DFT results

At the HSE06 level, Mn on the Ga site in wurtzite gallium mononitride (charge +2, spin 1, about C3v symmetry, nucleus: Ga with 4 N at 1.92 to 2.05 Å, 3.21 Å from the atom with the most spin, mean of 9 alike) (remark: the isotropic part lacks core polarization) shows a Fermi contact term for ⁶⁹Ga of 26.2 MHz and a Ga-69 dipolar hyperfine constant A_dip (A∥ = A_iso + 2A_dip) of 1.77 MHz.